Q: What does r2SCAN give for the (100) Ca3Au surface (Pnma, #62) (outermost layer Ca, subsurface Au)?
A: The work function is 2.8 eV.

Q: What does r2SCAN give for the (100) Y2Pt3CuSi4 surface (P-4m2, #115) (outermost layer YPt2Si2, subsurface YPtCuSi2)?
A: The work function is 4.3 eV.

Q: What does r2SCAN give for the (111) YNiC2 surface (Amm2, #38) (outermost layer Ni, subsurface Y)?
A: The work function is 3.2 eV.

Task: estimate the r2SCAN result for the (0001) Y2Ni12As7 surface (P-6, #174) (outermost layer YNi6As3, subsurface YNi6As4).
Answer: work function 4.4 eV

Q: What does r2SCAN give for the (11-21) HoIrIn surface (P-62m, #189) (outermost layer IrIn, subsurface Ho)?
A: The work function is 4.0 eV.

Q: What does r2SCAN give for the (111) pyrite-type OsS2 surface (Pa-3, #205) (outermost layer 3 S, subsurface S)?
A: The work function is 5.7 eV.

Task: estimate the r2SCAN result for the (011) Sc3Mg4Al surface (Immm, #71) (outermost layer half a plane of Mg, subsurface Mg, Sc and Al).
Answer: work function 3.6 eV

Q: What does r2SCAN give for the (01-11) Li3PrSb2 surface (P-3m1, #164) (outermost layer Li, subsurface Li and Sb)?
A: The work function is 2.5 eV.

Task: estimate the r2SCAN result for the (001) Sr2Ni4InSb3 surface (P-4m2, #115) (outermost layer half a plane of Sr, subsurface Sb).
Answer: work function 2.3 eV

Q: What does r2SCAN give for the (110) L12 Ni3Pt surface (Pm-3m, #221) (outermost layer half a plane of Ni, subsurface NiPt)?
A: The work function is 4.6 eV.

Q: What does r2SCAN give for the (010) YPdGe surface (Imm2, #44) (outermost layer half a plane of Y, subsurface Pd)?
A: The work function is 2.4 eV.

Task: estimate the r2SCAN result for the (10-1) La8CoRuRh2 surface (P2/m, #10) (outermost layer 2 La, subsurface 2 La and CoRuRh2).
Answer: work function 2.6 eV